Calculated properties

With optB88-vdW, we obtain for Al1 Ga1 In1 O6 Sc1 (space group R3, No. 146) (remark: doubtful: it includes the strain energy of another functional's geometry) an energy relative to the composition-weighted average of InGaAl2O6 and InGaSc2O6 in their R3 forms of 19.36 meV atom⁻¹.